DFT results

| Crystal | Symmetry | Case | Method | Remark | Result |
|---|---|---|---|---|---|
| ordered YTe₀.₅Se₀.₅ | R3m | neutral tellurium on the selenium site (Te_Se), calculated in a cell of 28 atoms | r2SCAN | - | mean outward relaxation of the nearest neighbours around the defect 0.104 Å; maximum host-atom displacement Δr_max 0.111 Å |
| WMoAl2 | P4mm | neutral Mo vacancy, 32-atom cell | r2SCAN | - | mean outward relaxation of the nearest neighbours around the defect -0.032 Å; maximum host-atom displacement Δr_max 0.141 Å |
| IrWNb₆ | Amm2 | neutral tungsten on the iridium site (W_Ir), calculated in a cell of 32 atoms | r2SCAN | - | mean outward relaxation of the nearest neighbours around the defect -0.001 Å; maximum host-atom displacement Δr_max 0.018 Å |
| In₃AgLa₂ | P3m1 | neutral lanthanum vacancy (V_La) (site 2 of 2), calculated in a cell of 36 atoms | r2SCAN | - | mean outward relaxation of the nearest neighbours around the defect -0.093 Å; maximum host-atom displacement Δr_max 0.202 Å |
| In5Ga2As7 | P1 | neutral In-on-As antisite (site 4 of 7), 28-atom cell | r2SCAN | - | mean outward relaxation of the nearest neighbours around the defect 0.123 Å; maximum host-atom displacement Δr_max 0.190 Å |
| Ir₂LaO₆ | P-31m | neutral iridium vacancy (V_Ir), calculated in a cell of 27 atoms | r2SCAN | - | mean outward relaxation of the nearest neighbours around the defect 0.207 Å; maximum host-atom displacement Δr_max 0.242 Å |
| Cd5HgS3Se3 | P3m1 | neutral Se vacancy (next to 3 Cd and 1 Hg), 48-atom cell | HSE06 | - | mean outward relaxation of the nearest neighbours around the defect -0.251 Å; maximum host-atom displacement Δr_max 1.675 Å |
| Ta3Nb2TiC6 | P1 | neutral Nb vacancy (site 1 of 2), 24-atom cell | r2SCAN | - | mean outward relaxation of the nearest neighbours around the defect 0.045 Å; maximum host-atom displacement Δr_max 0.089 Å |
| In₃Sr₉O₂ | P-3m1 | neutral indium vacancy (V_In) (site 1 of 2), calculated in a cell of 28 atoms | r2SCAN | - | mean outward relaxation of the nearest neighbours around the defect 0.048 Å; maximum host-atom displacement Δr_max 0.113 Å |
| Zr2Sn3S5Se5 | P3m1 | neutral Zr vacancy (next to 6 S), 45-atom cell | r2SCAN+D3(BJ) | - | mean outward relaxation of the nearest neighbours around the defect 0.319 Å; maximum host-atom displacement Δr_max 0.987 Å |
| ZrCu₂Tl₂S₄ | C2/m | neutral sulfur vacancy (V_S) (3-fold site), calculated in a cell of 27 atoms | r2SCAN | doubtful: the result may have an error that comes from the set-up or the analysis | mean outward relaxation of the nearest neighbours around the defect -0.510 Å |
| NbY₃O₇ | C222₁ | neutral niobium vacancy (V_Nb), calculated in a cell of 44 atoms | r2SCAN | - | mean outward relaxation of the nearest neighbours around the defect 0.197 Å; maximum host-atom displacement Δr_max 0.600 Å |
| BiSn₂LiSe₄ | P2/m | neutral bismuth on the lithium site (Bi_Li), calculated in a cell of 32 atoms | r2SCAN | - | mean outward relaxation of the nearest neighbours around the defect 0.057 Å; maximum host-atom displacement Δr_max 0.115 Å |
| Nb2Ru | I4/mmm | neutral Ru vacancy, 27-atom cell | r2SCAN | - | mean outward relaxation of the nearest neighbours around the defect -0.055 Å; maximum host-atom displacement Δr_max 0.057 Å |
| VCu₃Se₂Te₂ | Cmm2 | neutral vanadium on the tellurium site, calculated in a cell of 32 atoms | r2SCAN | - | mean outward relaxation of the nearest neighbours around the defect 0.004 Å; maximum host-atom displacement Δr_max 0.117 Å |
| Zn₃Hg₂CdSe₆ | Pmm2 | neutral mercury vacancy (V_Hg) (site 2 of 2), calculated in a cell of 24 atoms | r2SCAN | - | mean outward relaxation of the nearest neighbours around the defect -0.181 Å; maximum host-atom displacement Δr_max 0.195 Å |
| SnCdO₃ | R3c | neutral tin on the cadmium site (Sn_Cd), calculated in a cell of 40 atoms | HSE06 | - | mean outward relaxation of the nearest neighbours around the defect 0.125 Å; maximum host-atom displacement Δr_max 0.143 Å |
| Na₂S₂O₇ | P-1 | neutral oxygen vacancy (V_O) (site 2 of 7), calculated in a cell of 44 atoms | HSE06 | - | mean outward relaxation of the nearest neighbours around the defect -0.127 Å; maximum host-atom displacement Δr_max 0.407 Å |
| WNbS₂Se₂ | Cm | neutral sulfur on the selenium site (S_Se) (site 1 of 4), calculated in a cell of 24 atoms | r2SCAN+D3(BJ) | - | mean outward relaxation of the nearest neighbours around the defect -0.036 Å; maximum host-atom displacement Δr_max 0.041 Å |
| PdCs₂H₂ | Pnnm | neutral hydrogen vacancy (V_H), calculated in a cell of 30 atoms | r2SCAN | - | mean outward relaxation of the nearest neighbours around the defect -0.107 Å; maximum host-atom displacement Δr_max 0.143 Å |
| La₂SbSe | P4/mmm | neutral selenium vacancy (V_Se), calculated in a cell of 32 atoms | r2SCAN | - | mean outward relaxation of the nearest neighbours around the defect 0.102 Å; maximum host-atom displacement Δr_max 0.104 Å |
| Ir4Cu3O12 | Im-3 | neutral Cu-on-Ir antisite, 38-atom cell | r2SCAN | - | mean outward relaxation of the nearest neighbours around the defect 0.040 Å; maximum host-atom displacement Δr_max 0.179 Å |
| Al₆Ga₂As₅Sb₃ | Cm | neutral antimony on the arsenic site (Sb_As) (site 4 of 5), calculated in a cell of 48 atoms | r2SCAN | - | mean outward relaxation of the nearest neighbours around the defect 0.141 Å; maximum host-atom displacement Δr_max 0.149 Å |
| Au3Cu5Sn8 | P-3m1 | neutral Cu-on-Au antisite (site 1 of 2), 48-atom cell | r2SCAN | - | mean outward relaxation of the nearest neighbours around the defect -0.089 Å; maximum host-atom displacement Δr_max 0.098 Å |
| Bi₂AgRuO₆ | R3 | neutral bismuth vacancy (V_Bi) (site 2 of 2), calculated in a cell of 30 atoms | r2SCAN | - | mean outward relaxation of the nearest neighbours around the defect 0.177 Å; maximum host-atom displacement Δr_max 0.294 Å |
| LiZrPtGa | F-43m | neutral Ga-on-Zr antisite, 32-atom cell | r2SCAN | - | mean outward relaxation of the nearest neighbours around the defect -0.148 Å; maximum host-atom displacement Δr_max 0.256 Å |
| Cr₄ZnCuS₈ | I-4m2 | neutral sulfur vacancy (V_S) (next to 3 Cr and 1 Cu), calculated in a cell of 28 atoms | r2SCAN | - | mean outward relaxation of the nearest neighbours around the defect 0.251 Å; maximum host-atom displacement Δr_max 0.553 Å |
| ordered W₀.₅Mo₁.₅N | P-4m2 | neutral tungsten vacancy (V_W), calculated in a cell of 24 atoms | r2SCAN | - | mean outward relaxation of the nearest neighbours around the defect 0.008 Å; maximum host-atom displacement Δr_max 0.144 Å |
| Ba2Ga3Al4Ge | P-4m2 | neutral Ga-on-Al antisite (site 3 of 3), 40-atom cell | r2SCAN | - | mean outward relaxation of the nearest neighbours around the defect -0.006 Å; maximum host-atom displacement Δr_max 0.029 Å |
| Ni₂Cu₂Ca₃As₄ | P-3m1 | neutral nickel vacancy (V_Ni), calculated in a cell of 33 atoms | r2SCAN | - | mean outward relaxation of the nearest neighbours around the defect 0.025 Å; maximum host-atom displacement Δr_max 0.187 Å |
| Cd4HgSSe4 | Imm2 | neutral Se vacancy (site 3 of 4), 30-atom cell | r2SCAN | - | mean outward relaxation of the nearest neighbours around the defect -0.322 Å; maximum host-atom displacement Δr_max 0.763 Å |
| Ga3AlP2As2 | Pm | neutral Ga vacancy (site 1 of 3), 32-atom cell | r2SCAN | - | mean outward relaxation of the nearest neighbours around the defect -0.049 Å; maximum host-atom displacement Δr_max 0.106 Å |